DFT-r2SCAN gives Ir$_4$Sc$_4$Y$_3$ in No. 71 a number of electrons in occupied 4d states per Y atom of 2.0, an E$_F$-referenced center of mass of the occupied Y 4d partial DOS of -2.55 eV, a number of electrons in occupied 3d states per Sc atom of 1.8, an E$_F$-referenced center of mass of the occupied Sc 3d partial DOS of -2.33 eV, a number of electrons in occupied 5d states per Ir atom of 8.2 and an E$_F$-referenced center of mass of the occupied Ir 5d partial DOS of -2.80 eV.